Simulation summary

Bi2O3 (space group P31c), -2.4% biaxial strain in the (0001) plane by DFT (PBEsol) → theoretical energy band gap 1.45 eV; vs experiment: unstrained Bi2O3 (tetragonal): band gap 2.78 eV
Rh-Mn compound Rh₅Mn (space group P-3m1) by rVV10 → magnetic moment 0.28 μB per atom
CuGdSTe (space group R-3m), uniaxial [0001] strain of -0.5% by DFT (PBEsol) → directionally averaged hole effective mass (harmonic mean) 0.581 m₀, maximum local spin moment 6.749 μ_B, E(ε) − E(0) 0.158 meV atom⁻¹, σ_uniaxial (tensile > 0) -0.352 GPa
Mg-Co-Ga compound Mg₂Co₃Ga (space group R-3m) by AM05 → density of states within about 0.2 eV of the Fermi energy 0.944 states/eV per atom, spin polarisation near the Fermi level -54.98 %, maximum local spin moment 1.310 μ_B
Mn-Ru-Zn-Ga compound MnRuZnGa (space group F-43m), ↑↑↓↓ spin order by DFT-LDA → magnetic moment 0.00 μB per atom
La-Au-Al compound LaAu₃Al₂ (space group P6/mmm) by vdW-DF-cx → volume per atom 20.0 Å^3/atom
carbon disulfide (space group Cmce) by DFT (r2SCAN) → theoretical energy band gap 3.58 eV
MgMn₃Hg₂Te₆ (magnesium manganese mercury telluride) (space group C2), in the MgCd₃Hg₂Te₆ lattice by DFT (r2SCAN) → magnetic moment 1.25 μB per atom
Sr₂HgPBi (space group P2₁/m) by HISS → volume per atom 33.0 Å^3/atom
PbLi₂GeS₃Se (space group Cmm2), Cm site ordering, fraction of unlike pairs = 44% by hybrid DFT (HSE06) → relative energy vs. the Cm ordering with 50% heteroatomic pairs 2.180 meV atom⁻¹
Sc2TiInO6 (space group R3), at 6 GPa by PET-OMat-S (machine-learned potential) → volume per atom 11.6 Å^3/atom
Al₂InNAsP (space group Pm) by DFT (r2SCAN) → volume per atom 19.4 Å^3/atom